4H-silicon carbide, Ni_{Si} defect, 4H polytype, charge 0, spin 1, on the hexagonal site of Si, about Cs symmetry, nucleus: Si with 4 C at 1.88 to 1.89 Å, 3.1 Å from the atom with the most spin, mean of 2 alike by HSE06 (remark: the isotropic part lacks core polarization) -> ²⁹Si HFC Axx (principal value of smallest magnitude) -5.52 MHz, ²⁹Si A-tensor principal component of second-largest magnitude -5.89 MHz, ²⁹Si HF tensor principal value Aii (largest in magnitude) -7.99 MHz
diamond cubic Si (Fd-3m), C on Si's site next to interstitial F, charge 0, spin 1/2, about Cs symmetry, nucleus: Si with 4 Si at 2.35 to 2.39 Å, 5.14 Å from the atom with the most spin by HSE06 (remark: this charge is never the stable one; probably depends on the cell's size; the isotropic part lacks core polarization) -> ²⁹Si HFC Axx (principal value of smallest magnitude) -48.1 MHz, ²⁹Si A-tensor principal component of second-largest magnitude -48.4 MHz, ²⁹Si HF tensor principal value Aii (largest in magnitude) -53.6 MHz